AlN in the flat-layer P6_3/mmc-type hexagonal structure (planarity imposed), with Ca on 16.7% and Ti on 16.7% of cation sites, epitaxial constraint: wurtzite-phase (0001), biaxial strain -2%, single quasirandom configuration, Al<sub>32</sub>Ca<sub>8</sub>Ti<sub>8</sub>N<sub>48</sub>
functional: r2SCAN+rVV10
remark: not checked against measurements
unit-cell edge length a: 3.185 Å
unit-cell dimension along the c axis: 4.653 Å

In-doped layered hexagonal Zn<sub>0.67</sub>Mg<sub>0.33</sub>O with charge-compensating cation vacancies (In on 8.33%, vacancies on 4.17% of cation sites), layers held flat, fully relaxed Zn<sub>26</sub>Mg<sub>16</sub>In<sub>4</sub>O<sub>48</sub> supercell, one special quasi-random structure
functional: PBEsol
remark: not checked against measurements
unit-cell edge length a: 3.481 Å
unit-cell dimension along the c axis: 4.374 Å

rock salt GaN with Zn on 12.5% of the cation sites and Sn on 12.5% of the cation sites, stress-free, one quasi-random Ga36Zn6Sn6N48 cell
functional: PBEsol
remark: not checked against measurements
unit-cell edge length a: 4.291 Å

Sb-doped rocksalt AlN with 4.17% of the cation sites substituted, fully relaxed Al<sub>46</sub>Sb<sub>2</sub>N<sub>48</sub> supercell, one special quasi-random structure
functional: PBEsol
remark: not checked against measurements
unit-cell edge length a: 4.102 Å

zinc blende AlN with Zn on 25% of the cation sites and Mo on 8.33% of the cation sites, stress-free, one quasi-random Al32Zn12Mo4N48 cell
functional: PBEsol
remark: not checked against measurements
unit-cell edge length a: 4.455 Å

zinc blende AlN with Zn on 25% of the cation sites and Ge on 25% of the cation sites, stress-free, one quasi-random Al24Zn12Ge12N48 cell
functional: LDA
remark: not checked against measurements
unit-cell edge length a: 4.401 Å

Hf<sub>0.5</sub>Zr<sub>0.5</sub>O<sub>2</sub>:(Sr,W) in the polar Pca2₁ phase, on 3.12% and 3.12% of cation sites respectively, fully relaxed Hf<sub>15</sub>Zr<sub>15</sub>SrWO<sub>64</sub> supercell, one special quasi-random structure
functional: HSE06
remark: not checked against measurements
unit-cell edge length a: 5.277 Å
b: 5.059 Å
unit-cell dimension along the c axis: 5.090 Å

Sn-doped layered hexagonal ZnO with charge-compensating cation vacancies (Sn on 4.17%, vacancies on 4.17% of cation sites), layers held flat, fully relaxed Zn<sub>44</sub>Sn<sub>2</sub>O<sub>48</sub> supercell, one special quasi-random structure
functional: r2SCAN+rVV10
remark: not checked against measurements
unit-cell edge length a: 3.417 Å
unit-cell dimension along the c axis: 4.474 Å

AlN in the flat-layer P6_3/mmc-type hexagonal structure (planarity imposed), with Mg on 8.33% and Zr on 8.33% of cation sites, epitaxial constraint: wurtzite-phase (0001), biaxial strain +1%, single quasirandom configuration, Al<sub>40</sub>Mg<sub>4</sub>Zr<sub>4</sub>N<sub>48</sub>
functional: r2SCAN+rVV10
remark: not checked against measurements
unit-cell edge length a: 3.206 Å
unit-cell dimension along the c axis: 4.436 Å

rock salt AlN with Be on 8.33% of the cation sites and Ti on 8.33% of the cation sites, stress-free, one quasi-random Al40Be4Ti4N48 cell
functional: PBEsol
remark: not checked against measurements
unit-cell edge length a: 4.052 Å

AlN in the flat-layer P6_3/mmc-type hexagonal structure (planarity imposed), with Ca on 8.33% and Hf on 8.33% of cation sites, epitaxial constraint: wurtzite-phase (0001), biaxial strain +1%, single quasirandom configuration, Al<sub>40</sub>Ca<sub>4</sub>Hf<sub>4</sub>N<sub>48</sub>
functional: r2SCAN
remark: not checked against measurements
unit-cell edge length a: 3.239 Å
unit-cell dimension along the c axis: 4.502 Å

rock salt Al0.67Sc0.33N with Ca on 8.33% of the cation sites and Hf on 8.33% of the cation sites, stress-free, one quasi-random Al24Sc16Hf4Ca4N48 cell
functional: PBEsol
remark: not checked against measurements
unit-cell edge length a: 4.329 Å

rocksalt-structured Al<sub>0.75</sub>Sc<sub>0.25</sub>N with 4.17% of its cation sites taken by Zn and 4.17% by Hf, fully relaxed Al<sub>32</sub>Sc<sub>12</sub>Hf<sub>2</sub>Zn<sub>2</sub>N<sub>48</sub> supercell, one special quasi-random structure
functional: LDA
remark: not checked against measurements
unit-cell edge length a: 4.173 Å

rocksalt-structured Al<sub>0.67</sub>Sc<sub>0.33</sub>N with 8.33% of its cation sites taken by Zn and 8.33% by Si, fully relaxed Al<sub>24</sub>Sc<sub>16</sub>Si<sub>4</sub>Zn<sub>4</sub>N<sub>48</sub> supercell, one special quasi-random structure
functional: LDA
remark: not checked against measurements
unit-cell edge length a: 4.184 Å

perovskite SrZrO<sub>3</sub>:In,F (1 In_Zr + 1 F_O per 8 f.u.), most stable configuration found, fully relaxed, P1 symmetry, pseudocubic a ≤ b ≤ c
functional: r2SCAN+rVV10
remark: not checked against measurements
unit-cell edge length a: 4.102 Å
lattice constant b: 4.102 Å
length of lattice vector c: 4.113 Å
cell volume per formula unit: 69.20 Å3
average inter-octahedral bond angle at the shared anions: 154.9 degrees
largest absolute difference between a cell angle and 90°: 0.5 degrees

Ruddlesden-Popper-type Sr<sub>5</sub>Ti<sub>4</sub>O<sub>13</sub> with lead substituting for 2 of the strontium atoms in 2 formula units, lowest-energy arrangement found, stress-free, in P-1, axes from the undistorted RP structure with a ≤ b
functional: PBEsol
remark: not checked against measurements
unit-cell edge length a: 3.881 Å
lattice constant b: 3.910 Å
length of lattice vector c: 36.016 Å
cell volume per formula unit: 273.19 Å3
average inter-octahedral bond angle at the shared anions: 171.2 degrees
largest absolute difference between a cell angle and 90°: 1.1 degrees

rocksalt-structured AlN with 12.5% of its cation sites taken by Mg and 12.5% by Ge, fully relaxed Al<sub>36</sub>Mg<sub>6</sub>Ge<sub>6</sub>N<sub>48</sub> supercell, one special quasi-random structure
functional: r2SCAN
remark: not checked against measurements
unit-cell edge length a: 4.086 Å

rocksalt-structured AlN with 25% of its cation sites taken by Mg and 8.33% by W, fully relaxed Al<sub>32</sub>Mg<sub>12</sub>W<sub>4</sub>N<sub>48</sub> supercell, one special quasi-random structure
functional: r2SCAN
remark: not checked against measurements
unit-cell edge length a: 4.144 Å

rock salt GaN with Ca on 8.33% of the cation sites and Nb on 4.17% of the cation sites, stress-free, one quasi-random Ga42Ca4Nb2N48 cell
functional: r2SCAN+rVV10
remark: not checked against measurements
unit-cell edge length a: 4.290 Å

zinc blende Al<sub>0.67</sub>Sc<sub>0.33</sub>N co-doped with 4.17% Ca and 4.17% Ti on the cation sites, fully relaxed Al<sub>28</sub>Sc<sub>16</sub>Ti<sub>2</sub>Ca<sub>2</sub>N<sub>48</sub> supercell, one special quasi-random structure
functional: LDA
remark: not checked against measurements
unit-cell edge length a: 4.535 Å

zinc blende AlN co-doped with 2.08% Li and 4.17% Hf on the cation sites, fully relaxed Al<sub>45</sub>Hf<sub>2</sub>LiN<sub>48</sub> supercell, one special quasi-random structure
functional: r2SCAN
remark: not checked against measurements
unit-cell edge length a: 4.399 Å

TiO<sub>2</sub> in the rutile structure with Pb on 1 of the Ti sites and F on 2 of the O sites in 16 formula units, energetically most favorable arrangement found, stress-free (C2), referred to the ideal rutile cell with a ≤ b
functional: PBEsol
remark: not checked against measurements; the rutile cell can't hold a distortion that may lower it
unit-cell edge length a: 4.658 Å
lattice constant b: 4.658 Å
length of lattice vector c: 3.000 Å
cell volume per formula unit: 32.53 Å3
largest absolute difference between a cell angle and 90°: 1.9 degrees

Al<sub>0.75</sub>Sc<sub>0.25</sub>N in the flat-layer P6_3/mmc-type hexagonal structure (planarity imposed), with Zn on 2.08% and Zr on 2.08% of cation sites, fully relaxed Al<sub>34</sub>Sc<sub>12</sub>ZrZnN<sub>48</sub> supercell, one special quasi-random structure
functional: r2SCAN+rVV10
remark: not checked against measurements
unit-cell edge length a: 3.404 Å
unit-cell dimension along the c axis: 4.285 Å

layered hexagonal AlN (layers constrained to be planar) doped with 12.5% Mg on the cation sublattice and charge-compensated by 4.17% vacancies on the N sublattice, fully relaxed Al<sub>42</sub>Mg<sub>6</sub>N<sub>46</sub> supercell, one special quasi-random structure
functional: LDA
remark: not checked against measurements
unit-cell edge length a: 3.317 Å
unit-cell dimension along the c axis: 4.120 Å

layered hexagonal (held flat) AlN with Zn on 16.7% of the cation sites and Si on 16.7% of the cation sites, clamped to the wurtzite phase's (0001) plane at -1% biaxial strain, one quasi-random Al32Zn8Si8N48 cell
functional: r2SCAN+rVV10
remark: not checked against measurements
unit-cell edge length a: 3.067 Å
unit-cell dimension along the c axis: 4.765 Å

rutile TiO<sub>2</sub> with 2 Al_Ti and 1 V_O per 8-f.u. cell, film orientation: (101), in-plane lattice: clamped to IrO<sub>2</sub>, space group: P1, configuration: lowest in energy found, axes: ideal rutile cell
functional: r2SCAN+rVV10
remark: not checked against measurements; the film keeps a shear from its dopants' order
unit-cell edge length a: 4.589 Å
lattice constant b: 4.474 Å
length of lattice vector c: 2.958 Å

RP-type layered perovskite Ba<sub>5</sub>Hf<sub>4</sub>O<sub>13</sub>, stress-free, space group Ccce, the ideal Ruddlesden-Popper cell's axes a ≤ b
functional: LDA
remark: this method missed its lab check; its symmetry isn't settled
unit-cell edge length a: 4.125 Å
lattice constant b: 4.125 Å
length of lattice vector c: 37.963 Å
cell volume per formula unit: 322.92 Å3

zinc blende AlN with Li on 8.33% of the cation sites and Hf on 16.7% of the cation sites, stress-free, one quasi-random Al36Hf8Li4N48 cell
functional: r2SCAN
remark: not checked against measurements
unit-cell edge length a: 4.484 Å

AlN in the flat-layer P6_3/mmc-type hexagonal structure (planarity imposed), with Zn on 4.17% and Ge on 4.17% of cation sites, fully relaxed Al<sub>44</sub>Zn<sub>2</sub>Ge<sub>2</sub>N<sub>48</sub> supercell, one special quasi-random structure
functional: r2SCAN
remark: not checked against measurements
unit-cell edge length a: 3.295 Å
unit-cell dimension along the c axis: 4.184 Å

GaN in the flat-layer P6_3/mmc-type hexagonal structure (planarity imposed), with Be on 4.17% and Hf on 4.17% of cation sites, fully relaxed Ga<sub>44</sub>Be<sub>2</sub>Hf<sub>2</sub>N<sub>48</sub> supercell, one special quasi-random structure
functional: LDA
remark: not checked against measurements
unit-cell edge length a: 3.275 Å
unit-cell dimension along the c axis: 4.688 Å

rock salt AlN with Mg on 25% of the cation sites and V on 12.5% of the cation sites, stress-free, one quasi-random Al30Mg12V6N48 cell
functional: r2SCAN+rVV10
remark: not checked against measurements
unit-cell edge length a: 4.120 Å

HfO<sub>2</sub>:(Sc,V) in the polar Pca2₁ phase, on 3.12% and 3.12% of cation sites respectively, fully relaxed Hf<sub>30</sub>ScVO<sub>64</sub> supercell, one special quasi-random structure
functional: HSE06
remark: not checked against measurements
unit-cell edge length a: 5.265 Å
b: 5.024 Å
unit-cell dimension along the c axis: 5.058 Å